First-principles data

crystal	system	theory	remark	result
CH3CNHCH/Ir(111) adsorption system	-	rev-vdW-DF2	-	net Bader charge of the adsorbate -0.04 e; work function shift on adsorption at 1 adsorbate per 1.03 nm² -1.32 eV; upper end of the adsorbate's harmonic vibrational spectrum 3374 cm⁻¹
OH adsorbed on Mo(110) precovered with 1.7 PhEt per nm²	1.75 nm² cell, PhEt: ethylbenzene	rev-vdW-DF2	the search may have missed a lower arrangement of the layer	net Bader charge of the adsorbate -0.66 e; change in surface work function after adsorption -0.12 eV; upper end of the adsorbate's harmonic vibrational spectrum 3575 cm⁻¹
CH3CNC/Ru(0001) adsorption system	-	rev-vdW-DF2	-	net Bader charge of the adsorbate -0.80 e; work function shift on adsorption at 1 adsorbate per 1.02 nm² -0.29 eV; upper end of the adsorbate's harmonic vibrational spectrum 3007 cm⁻¹
atomic F adsorbed on fluorinated anatase TiO2(001), with 4.7 terminal F per nm²	coverage of 0.78 nm⁻²	r2SCAN+rVV10	distant slab atoms move, so it may depend on the cell's size; the real surface's reconstruction is left out	net Bader charge of the adsorbate -0.60 e; adsorption-induced vacuum level shift 0.07 eV; size of the Hirshfeld-partitioned spin moment on the adsorbed species 0.00 μB
surface-bound CH3CCH3 on silicon-terminated C54-TiSi2(111)	-	rev-vdW-DF2	-	net Bader charge of the adsorbate -1.03 e; work function shift on adsorption at 1 adsorbate per 1.36 nm² -0.11 eV; upper end of the adsorbate's harmonic vibrational spectrum 2992 cm⁻¹
Rh(acac)(CO)2 adsorbed on Rh(111) precovered with 10.2 H per nm²	1.57 nm² cell, acac: acetylacetonate	rev-vdW-DF2	-	net Bader charge of the adsorbate -0.21 e; change in surface work function after adsorption -0.48 eV; upper end of the adsorbate's harmonic vibrational spectrum 3058 cm⁻¹
adsorbed BCl3 on alpha-quartz SiO2(0001), 9.7 geminal SiOH/nm²	molecular adsorption, coverage 0.70 nm⁻²	r2SCAN+rVV10	-	net Bader charge of the adsorbate 0.00 e; adsorption-induced vacuum level shift 0.60 eV
bare m-ZrO2(-111) with adsorbed TiBr4	molecular adsorption, coverage 0.75 nm⁻²	r2SCAN+rVV10	-	net Bader charge of the adsorbate -0.26 e; adsorption-induced vacuum level shift 0.48 eV
Ga(NEt2)3 adsorbed on hydroxylated α-Al2O3(0001), with 15.3 bridging OH per nm²	molecular adsorption, coverage 0.73 nm⁻²	r2SCAN+rVV10	a bond of the surface opens	net Bader charge of the adsorbate 0.01 e; adsorption-induced vacuum level shift 0.48 eV
Al(C2H5)3 adsorbed on the Cu-precovered Al-terminated θ-CuAl2(001) surface (21.9 Cu atoms/nm²)	lateral cell area: 1.46 nm²	rev-vdW-DF2	the surface itself rearranges; the layer rearranges into a lower form than its reference; an adsorbed state may be short-lived; the layer has a lower arrangement that the search missed; the layer is metastable	net Bader charge of the adsorbate 0.21 e; change in surface work function after adsorption -0.53 eV; upper end of the adsorbate's harmonic vibrational spectrum 2996 cm⁻¹
CHF3 on monoclinic HfO2(001) after fluorination to 7.6 bridging F per square nanometre	molecular adsorption, coverage 0.95 nm⁻²	r2SCAN+rVV10	one of several forms of this termination; the surface is metastable, as it has a lower form	net Bader charge of the adsorbate 0.01 e; adsorption-induced vacuum level shift -0.12 eV
Ir(CH2CCH2)(CO)3 adsorbed on Si-terminated IrSi(011) (axes b < a < c)	-	rev-vdW-DF2	-	net Bader charge of the adsorbate -1.67 e; work function shift on adsorption at 1 adsorbate per 1.57 nm² 0.13 eV; upper end of the adsorbate's harmonic vibrational spectrum 3038 cm⁻¹
dicobalt hexacarbonyl tert-butylacetylene adsorbed on TiN(111), with a full layer of O in the places of the next N	molecular adsorption, coverage 0.68 nm⁻²	r2SCAN+rVV10	an idealized termination	net Bader charge of the adsorbate 0.01 e; Φ(with adsorbate) − Φ(without adsorbate) 0.18 eV
Ru(Me-amd)2(CO) adsorbed on Ru/Si-terminated CsCl-type RuSi(110)	Me-amd: N,N'-dimethylacetamidinate	rev-vdW-DF2	-	net Bader charge of the adsorbate -0.80 e; work function shift on adsorption at 1 adsorbate per 1.7 nm² -1.35 eV; upper end of the adsorbate's harmonic vibrational spectrum 3061 cm⁻¹
SiH3SiH2SiH2 adsorbed on Si-terminated tetragonal MoSi2(112)	-	rev-vdW-DF2	-	net Bader charge of the adsorbate 0.00 e; work function shift on adsorption at 1 adsorbate per 1.24 nm² 0.04 eV; upper end of the adsorbate's harmonic vibrational spectrum 2139 cm⁻¹
Al(N(CH3)2)3I adsorbed on Al-terminated Al3Ta(110)	-	rev-vdW-DF2	-	net Bader charge of the adsorbate -1.18 e; work function shift on adsorption at 1 adsorbate per 1.86 nm² -0.05 eV; upper end of the adsorbate's harmonic vibrational spectrum 3068 cm⁻¹
Al/Ni-terminated NiAl(110) with adsorbed CH2CHCH	-	rev-vdW-DF2	-	net Bader charge of the adsorbate -1.40 e; work function shift on adsorption at 1 adsorbate per 0.94 nm² -0.48 eV; upper end of the adsorbate's harmonic vibrational spectrum 3010 cm⁻¹
(N,N'-diisopropylacetamidinato)copper dimer adsorbed on bare Cu(111)	molecular adsorption, coverage 0.67 nm⁻²	r2SCAN+rVV10	-	net Bader charge of the adsorbate -0.06 e; Φ(with adsorbate) − Φ(without adsorbate) -1.67 eV
Ta(110) with adsorbed C2H4 and no other surface species or termination layer	molecular adsorption, coverage 0.81 nm⁻²	r2SCAN+rVV10	at best metastable, as a reacted form is lower in r2SCAN+rVV10	net Bader charge of the adsorbate -1.13 e; Φ(with adsorbate) − Φ(without adsorbate) -0.43 eV
chlorine adatom on the clean ZrN (100) surface	coverage of 0.73 nm⁻²	r2SCAN+rVV10	the program warned about an electronic state	net Bader charge of the adsorbate -0.77 e; Φ(with adsorbate) − Φ(without adsorbate) 0.70 eV; size of the Hirshfeld-partitioned spin moment on the adsorbed species 0.00 μB
CH3NHC adsorbed on Al/Co-terminated CoAl(110)	-	rev-vdW-DF2	-	net Bader charge of the adsorbate -0.53 e; work function shift on adsorption at 1 adsorbate per 0.91 nm² -0.98 eV; upper end of the adsorbate's harmonic vibrational spectrum 3421 cm⁻¹
CH3 on Al/Sc-terminated Al3Sc(111) at an initial Al adatom coverage of 13.8 × 10¹⁴ cm⁻²	lateral cell area: 1.16 nm²	rev-vdW-DF2	-	net Bader charge of the adsorbate -0.71 e; change in surface work function after adsorption 0.03 eV; upper end of the adsorbate's harmonic vibrational spectrum 3002 cm⁻¹
TiHCpCl2 adsorbed on Al-terminated Al3Ti(110)	-	rev-vdW-DF2	-	net Bader charge of the adsorbate -1.30 e; work function shift on adsorption at 1 adsorbate per 1.4 nm² -0.19 eV; upper end of the adsorbate's harmonic vibrational spectrum 3163 cm⁻¹
Si-terminated PtSi(011) slab (axes b < a < c) carrying adsorbed BO	-	rev-vdW-DF2	-	net Bader charge of the adsorbate -0.42 e; work function shift on adsorption at 1 adsorbate per 1.58 nm² 0.00 eV; upper end of the adsorbate's harmonic vibrational spectrum 1250 cm⁻¹
In(acac)3 adsorbed on amorphous InGaZnO4 with 6.9 OH per nm²	molecular adsorption, coverage 0.43 nm⁻²	r2SCAN+rVV10	partly dissociated, with a bond stretched by over 18%; one small patch, and a learned potential made the glass; the surface is metastable, as it has a lower form; a bond of the surface opens	net Bader charge of the adsorbate -0.03 e; adsorption-induced vacuum level shift -0.22 eV
MeSH adsorbed on diamond(100)-(2×1), with one H on each dimer atom	molecular adsorption, coverage 0.99 nm⁻²	r2SCAN+rVV10	-	net Bader charge of the adsorbate -0.01 e; adsorption-induced vacuum level shift 0.28 eV
SiHCl3 on a β-Si3N4(0001) substrate with NH2 and NH areal densities of 6.0 and 6.0 nm⁻², respectively	molecular adsorption, coverage 0.67 nm⁻²	r2SCAN+rVV10	-	net Bader charge of the adsorbate -0.05 e; adsorption-induced vacuum level shift 0.47 eV
O2/H(1 ML, fcc)/Co(0001)	molecular adsorption, coverage 1.19 nm⁻²	r2SCAN+rVV10	at best metastable, as a reacted form is lower in r2SCAN+rVV10	net Bader charge of the adsorbate -0.02 e; Φ(with adsorbate) − Φ(without adsorbate) 0.02 eV; size of the Hirshfeld-partitioned spin moment on the adsorbed species 1.98 μB
HfCl4 adsorbed at the bare (010) face of α-MoO3	molecular adsorption, coverage 0.77 nm⁻²	r2SCAN+rVV10	-	net Bader charge of the adsorbate 0.06 e; adsorption-induced vacuum level shift 0.52 eV
OH surface species on a CoSi2(111) slab with silicon termination	-	rev-vdW-DF2	-	net Bader charge of the adsorbate -0.79 e; work function shift on adsorption at 1 adsorbate per 1.12 nm² -0.08 eV; upper end of the adsorbate's harmonic vibrational spectrum 3675 cm⁻¹
WF6(ads) on Si0.5Ge0.5(100)-(2×1)-H, with two H per dimer, one on each atom	molecular adsorption, coverage 0.82 nm⁻²	r2SCAN+rVV10	the gap nearly closes, so it's sensitive to the cell and method; one random arrangement of the alloy	net Bader charge of the adsorbate -0.13 e; adsorption-induced vacuum level shift 0.17 eV
Hf/N-terminated HfN(100) with adsorbed Hf(NH2)Cl4	-	rev-vdW-DF2	the program warned about an electronic state	net Bader charge of the adsorbate -1.12 e; work function shift on adsorption at 1 adsorbate per 1.03 nm² 1.62 eV; upper end of the adsorbate's harmonic vibrational spectrum 3418 cm⁻¹